With PBE0-D3(BJ) on r2SCAN+rVV10 geometries, we obtain for the reaction Si-O + HF → Si-F + H-O of one molecule with one Si-O bond in vitreous SiO2 (at one 1.63 Å bond picked as typical, with the attacked Si bonded to 4 O, and the leaving O to 2 Si at an angle of 128° to the bond) (remark: the same calculation in r2SCAN+rVV10 missed its lab check on reaction energies; a learned potential made the glass) a net reaction energy E_rxn (reference: molecule in vacuum and empty glass matrix, negative values favorable) of 0.39 eV.
With transition-state theory on optB88-vdW//r2SCAN+rVV10, we obtain for the reaction O-H* + HfCp(OMe)3 → O-Hf(C5H5)(OMe)2* + MeOH (HfCp(OMe)3 = (cyclopentadienyl)trimethoxohafnium) on β-Si3N4(0001) with 6.0 OH and 6.0 NH per nm² (1.50 nm² cell, gas at 10 Pa) (remark: r2SCAN+rVV10 missed its lab check on sticking probabilities; the slab has a lower form) an Arrhenius activation energy referenced to the adsorbed state at 250 °C of 0.25 eV, a common logarithm of the forward reaction rate coefficient (per second, from the adsorbed state) at 250 °C of 10.7, a log10(k_−1/s⁻¹) for the reverse step at 250 °C of 7.3 and a log10 of the probability of reaction per gas-surface collision at 250 °C of 0.0.
Calculations on a Ga atom (bonded to 5 O; 3.94 Å from the defect) at an O vacancy holding one H (charge +1; as H on metal; the missing O was bonded to 1 Ga and 2 Zn; nearest metals Zn at 1.8 Å, Zn at 2.6 Å, Ga at 3.5 Å, Zn at 3.6 Å and Zn at 3.6 Å) in amorphous-phase InGaZnO4 with DFT-r2SCAN (remark: such values missed their lab check; a learned potential made the glass; includes a lasting rearrangement of the glass) yield a NQCC C_Q for Ga-71 of 13.9 MHz and an EFG asymmetry parameter η of 0.87.
Calculations on gaseous Hf(OtBu)3 (name: tris(tert-butoxo)hafnium) with binary-encounter-Bethe (BEB) theory on Hartree-Fock orbitals with an ωB97M-V threshold (remark: not checked against measurements; Hartree-Fock's electronic state may differ from DFT's) yield a total ionisation cross section σ_ion for 50 eV electrons of 36.6 Å², a total ionisation cross section σ_ion for 70 eV electrons of 39.5 Å², a total ionisation cross section σ_ion for 100 eV electrons of 38.9 Å², a total ionisation cross section σ_ion for 200 eV electrons of 31.4 Å², a total ionisation cross section σ_ion for 500 eV electrons of 18.7 Å² and a total ionisation cross section σ_ion for 1000 eV electrons of 11.4 Å².
Calculations on Sn at the Σ7 [0001] symmetric tilt grain boundary with (21-30) boundary plane in hcp Ru (1.64 solute atoms per nm²) with RPBE (remark: the same calculation in r2SCAN missed its lab check) yield a strongest-binding-site segregation energy, relative to the most stable site in bulk Ru (negative if bound) of -1.50 eV.
Calculations on the aqueous equilibrium [VO(OH)3] + H2O2 + H2O ⇌ [VO(O2)(OH)(H2O)3] (ligand, in any protonation state: peroxide) with ωB97M-V/SMD//B3LYP-D4 with no outer waters (remark: not checked against measurements, and ωB97M-V/SMD's mean absolute error on binding constants is 8.1 log units) yield a common logarithm of the reaction equilibrium constant at 25 °C of -4.7 and a standard Gibbs energy of reaction (Δ_rG°) at 25 °C of 26.9 kJ mol⁻¹.
Calculations on gas-phase BH(CO) fragmentation yielding BH and CO with ωB97M-V//ωB97X-D3(BJ) (remark: not checked against measurements) yield a bond dissociation energy D_0 of 1.92 eV.
With DFT-r2SCAN, we obtain for an interstitial F atom (F_{i}) in diamond cubic Si in Fd-3m, no. 227 (charge +1, C2 symmetry) a ⟨d(F–Si)⟩ (defect F, 2 neighbors, 64-site cell, 1 k-point) of 1.742 Å and a net μ_spin of 0 μ_B.
With ωB97M-V//ωB97X-D3(BJ), we obtain for gaseous Mo(cod) (name: (1,5-cyclooctadiene)molybdenum) (remark: a ground state's spin is unsure; spin-contaminated) an energy change of the anion on relaxation from the neutral geometry of 0.00 eV.
Calculations on an O atom (bonded to 1 S at 1.57 Å and 1 Si at 1.69 Å with an angle of 148°; 0.0 Å from the defect's centre; 0.3 Å into the amorphous SiO2 from the interface) at an O dangling bond (backed by one Si) (charge +1; 0.3 Å into the amorphous SiO2 from the interface) in a stack of amorphous SiO2 on monolayer MoS2 with r2SCAN ΔSCF on HSE06+D3(BJ) geometries (remark: atoms' shifts narrowly missed their lab check; one small model of the interface; atoms move off their sites) yield an O 1s core-level shift relative to the same atom in the defect-free structure of 1.19 eV.
With r2SCAN+rVV10//rev-vdW-DF2, we obtain for the C2H5 adsorbate on Rh(111) (remark: the same calculation in rev-vdW-DF2 missed its lab check; the slab's lower magnetic state isn't used) an energy of formation from CH4(g) and H2(g) of 0.95 eV.
With HISS + one-dimensional multiphonon theory with HSE06 coupling, we obtain for a Li dopant on a Hf site (LiHf) in monoclinic HfO2 in P21/c, no. 14 (net spin 1 μB at charge 0 and 0 μB at charge -1) (remark: the host also self-traps holes; from an extrapolated curve; near or past the s-wave limit, so it only shows fast capture; such values missed their lab check badly, and real capture can be far faster) a direct MPE hole capture cross section at room temperature (initial charge -1) of 8.3e-13 cm².
Calculations on the W(C6H6)2 adsorbate on W(110) with detailed balance with unit sticking on r2SCAN+rVV10//rev-vdW-DF2 (remark: the same calculation in rev-vdW-DF2 missed its lab check on binding energies) yield a lg(k_des/s⁻¹) at T = 200 °C of -8.1, a lg(k_des/s⁻¹) at T = 300 °C of -3.9 and a lg(k_des/s⁻¹) at T = 400 °C of -1.0.
Calculations on a Ga atom (bonded to 4 O; 2.81 Å from the defect) at an O vacancy (charge +2; the missing O was bonded to 1 In and 2 Ga; nearest metals Ga at 2.3 Å, Ga at 2.3 Å, Ga at 2.6 Å, Ga at 2.8 Å and In at 3.1 Å) in amorphous In-Ga mixed oxide with a molar In-to-Ga ratio of 1:1 with HSE06 on r2SCAN geometries (remark: such values missed their lab check; a learned potential made the glass; the sign means little, as η is near 1) yield a NQCC C_Q for Ga-71 of -10.9 MHz.
Calculations on the aqueous cleavage of the Hf-O bond of Hf(OH)3-OY(OH)2(H2O) (a cluster model of doped or mixed HfO2) by HCl (3 further explicit waters, etchant at 1 mol/L, its parts already together, a path on which the metal first binds the new group) with ωB97M-V/C-PCM//B3LYP-D4 (remark: this method missed its lab check; the change with temperature is unreliable; the metal has fewer neighbors than in many solids, so may react far more easily than its film; the metal may hold too few waters; ωB97M-V's barriers on metals are below measured ones; forms with a further bridge, which can be much lower, were left out) yield a log₁₀(k_TST/s⁻¹) per bond (80 °C, [preassociated etchant] = 1 M) of -0.3.
With B2GP-PLYP-D3(BJ)//ωB97X-D3(BJ), we obtain for gas-phase dissociative electron capture by AlH2(AsH3) producing the rearrangement ion [AlH(AsH3)]⁻ and a free H atom (remark: not checked against measurements) a 0 K thermochemical limit for the reaction of 0.15 eV.